{"formula": "Si", "sg": "P4_32_12, No. 96", "xc": "B1WC", "calculated min. direct gap [eV]": 2.157, "experimental value": "Si (diamond, Fd-3m): smallest direct gap = 3.4 eV (approximate)"}
{"formula": "tetragonal WO3", "sg": "P4/ncc, No. 130", "xc": "WC", "remark": "doubtful: the cell's symmetry or starting geometry may have kept it from a lower structure", "calculated min. direct gap [eV]": 0.559, "experimental value": "WO3 (P21/c): smallest direct gap = 3.5 eV (direct optical gap, photoelectrochemical)"}
{"formula": "GaAl5P6", "sg": "P31m, No. 157", "case": "+0.5% uniaxial strain parallel to [11-20]", "xc": "HSE06@PBE", "calculated min. direct gap [eV]": 2.930}
{"formula": "RbCuF6", "sg": "R-3, No. 148", "xc": "evGW0@r2SCAN", "calculated min. direct gap [eV]": 4.990}
{"formula": "B1 CdS", "case": "(110) biaxial strain, ε_∥ = -4.5%, ε_⊥ = 0", "xc": "HSE06", "calculated min. direct gap [eV]": 3.201, "ΔE vs. the undeformed cell [meV atom⁻¹]": 56.80, "⟨σ_∥⟩ (tension positive) [GPa]": -10.67, "experimental value": "unstrained CdS (P63mc): band gap = 2.4 eV (bulk)"}
{"formula": "C8H12S4", "sg": "P-1", "xc": "HSE06+D3", "calculated min. direct gap [eV]": 2.806}
{"formula": "Mg3Sn3Se2Te4", "sg": "C2/m", "xc": "r2SCAN", "remark": "doubtful: the gap is so narrow that the bands may be crossed or inverted", "calculated min. direct gap [eV]": 0.613}
{"formula": "Hf3SnS7Se", "sg": "P3m1, No. 156", "xc": "TASK", "calculated min. direct gap [eV]": 2.165}